formula	space group	case	theory	Em(V_Na) along the lowest-barrier path (MLIP) [eV]
Na2CdO2	Pbcn	ion: Na, by: vacancy, directions: 1	a learned potential (on structures that it relaxed and DFT didn't)	0.17